Calculated properties

## TlPbF3 (space group R3c, No. 161)
r²SCAN results
effective hole mass parallel to the ab plane: 2.1 mₑ
hole effective mass along the c axis: 2.9 mₑ